Simulation summary

SCAN predicts that CaHfSb2 (calcium hafnium antimonide) (R-3m, no. 166) has a density of states within about 0.4 eV of the Fermi level of 0.221 states/eV per atom.